DFT results

[r2SCAN+rVV10] tetragonal polymorph of HfO₂ (P42/nmc), clamped to the polar phase's (011) plane at +2% biaxial strain, in its own lowest orientation (remark: the tetragonal cell is distorted, and is tetragonal only on average): mean Bader charge of Hf = 2.73 e, mean Bader charge of O = -1.36 e
[r2SCAN+rVV10] tetragonal polymorph of Hf₀.₅Zr₀.₅O₂ (P42/nmc), clamped to the polar phase's (101) plane at -2% biaxial strain, in its own lowest orientation, one quasi-random Hf16Zr16O64 cell: mean Bader charge of Hf = 2.73 e, mean Bader charge of Zr = 2.69 e, mean Bader charge of O = -1.36 e
[r2SCAN+rVV10] monoclinic P21/c phase of HfO₂ with 1.56% uncompensated vacancies on the O sublattice, clamped to the polar phase's (111) plane at -2% biaxial strain, in its own lowest orientation, Hf32O63 cell (remark: the monoclinic phase is strongly distorted): mean Bader charge of Hf = 2.69 e, mean Bader charge of O = -1.36 e
[r2SCAN+rVV10] non-polar orthorhombic (Pbcn) Hf0.75Zr0.25O2, stress-free, one quasi-random Hf24Zr8O64 cell: mean Bader charge of Hf = 2.74 e, mean Bader charge of Zr = 2.71 e, mean Bader charge of O = -1.37 e
[r2SCAN+rVV10] tetragonal HfO₂ in P42/nmc with non-compensating O vacancies at 3.12% of the O sites, clamped to the polar phase's (001) plane at -2% biaxial strain, in its own lowest orientation, Hf32O62 cell: mean Bader charge of Hf = 2.66 e, mean Bader charge of O = -1.37 e
[r2SCAN+rVV10] antipolar orthorhombic (Pbca) HfO2 with uncompensated vacancies on 4.69% of the O sites, stress-free, Hf32O61 cell: mean Bader charge of Hf = 2.61 e, mean Bader charge of O = -1.37 e